Simulation summary

Al2Te2ClI (Cm) by r²SCAN+D3(BJ) -> lattice constant a 15.80 Å, lattice constant b 4.085 Å, lattice constant c 6.466 Å
(0 0 1) Ti2VCN2 surface (I4/mmm), film 12.7 angstroms in thickness by PBEsol+DMFT -> largest lasting moment of a d shell in the paramagnet 0.352 μB, largest instantaneous moment of a d shell 1.803 μB, mass enhancement of the quasiparticles 1.332
Sc2RhZn (Fm-3m) by TASK -> density of states within about 0.4 eV of the Fermi level 0.519 states/eV per atom
trizinc divanadate (Cmce) by PBEsol+DMFT -> largest lasting moment of a d shell in the paramagnet 0.008 μB, largest instantaneous moment of a d shell 1.477 μB
Ti8AlGa5 (C2/m) by PBEsol -> energy of formation -0.47 eV/atom
Au2HgSiSTe2Se (Cm) by sX-LDA (remark: doubtful: it includes the strain energy of another functional's geometry) -> energy of mixing from Au2HgSiSSe3 and Au2HgSiSTe3 in the Cm structure 4.579 meV/atom
InGaBP3 (Cm) by PBEsol -> mean electron mass 0.35 m_e
wurtz-stannite MgCu2SiS4, Te on the Mg site (Te_Mg), 1 out of 4 by DD-RSH-CAM -> calculated widest gap near the Fermi level 2.472 eV, calculated gap between filled and empty levels 2.472 eV; vs measured: undoped MgCu2SiS4 (orthorhombic, Pmn21): band gap 3.2 eV
magnesium ditantalate (P4_2/mnm), Pt on the Mg site (Pt_Mg), 1 out of 4 by LDA (remark: doubtful: it includes the strain energy of another functional's geometry) -> substitution energy 7.19 eV
(1 1 0) ScTa4Fe5 surface (P4/mmm), film 6.4 angstroms in thickness by PBEsol -> net moment 0.00 μB/atom
Sc5Si3 (P6_3/mcm), Zr on the Sc site (Zr_Sc) (15-fold site), 1 out of 20 by r²SCAN -> density of states within about 0.4 eV of the Fermi level 0.596 states/eV per atom
MgCd6Se3Te4 (R3m), neutral vacancy on the Te sublattice (V_Te) (site 1 of 4), 42-atom cell, chemical potentials of the pure elements by LDA (remark: doubtful: it includes the strain energy of another functional's geometry) -> defect formation energy 3.10 eV
CrWCN (P3m1) by r²SCAN -> density of states within about 0.2 eV of the Fermi level 0.523 states/eV per atom, mean Fermi velocity 3.504 10⁵ m/s
diarsenic pentasulfide (Fdd2), Se on the S site (Se_S) (next to 2 As), 1 out of 30 by AM05 (remark: doubtful: it includes the strain energy of another functional's geometry) -> substitution energy 0.00 eV
NaLi2AsO4 (Pmn2_1), P on the O site (P_O) (site 2 of 3), 1 out of 16 by r²SCAN -> net spin moment of the cell 1 μB, largest spin moment on one atom 0.414 μB
YZn6Ga2 (P4/mmm), neutral Ga on the Y site (Ga_Y), 36-atom cell, chemical potentials of the pure elements by r²SCAN+rVV10 -> defect formation energy 3.67 eV